Simulation summary

Crystal & Space group & Case & Theory & γ$_{surf}$ [J/m2] \\
\hline
GeRh$_2$Sc (001) & I4/mmm, tetragonal & top layer half a layer of ScGe, then 2 Rh & r²SCAN & 1.81 \\
Ba$_2$O$_4$V (001) & I4/mmm, tetragonal & top layer BaO, then VO$_2$ & r²SCAN+U & 0.37 \\
GaMg$_2$N$_4$V (110) & Pmn2$_1$, orthorhombic & top layer Ga, then N & r²SCAN & 1.40 \\
S$_5$SnSr$_2$ (100) & P2$_1$2$_1$2, orthorhombic & top layer half a layer of Sr$_2$S$_2$, then S & r²SCAN & 0.66 \\